compound; space group; functional; remark; ZnTe–ZnSe mixing energy (F-43m endmembers as reference) [meV per atom]
Se1 Te1 Zn2; P-4m2, no. 115; B1WC; doubtful: it includes the strain energy of another functional's geometry; 23.79